Calculated properties

When a Si dangling bond (backed by two O and one Si) with Al in place of the Si near the interface of SiO2 on Si(001) (model 2) (0.9 Å into the amorphous SiO2 from interface 1) is calculated with HSE06 (remark: one site in one model; one charge is only metastable; the defect moves or rebonds away from this site; the carrier is trapped on other atoms nearby; this method missed its lab check), the (-1/-2) charge transition level above the Si VBM is 1.41 eV.
We ran HISS on interstitial O near the interface of HfO$_{2}$/SiO$_{2}$ on Si(001) (0.6 Å into the Si from interface 1, the upper (001) face of Si against SiO2, bonded to 2 Si at charge 0, bonded to 2 Si at charge -2) (remark: one site in one model; one charge is only metastable; its rebonding leaves an atom further out short of a bond; the defect moves or rebonds away from this site; not converged with the cell's size; its depth differs with its charge; the same calculation in HSE06 missed its lab check) and found that its (0/-1) charge transition level above the Si VBM is 4.10 eV and its (0/-2) charge transition level above the Si VBM is 2.84 eV.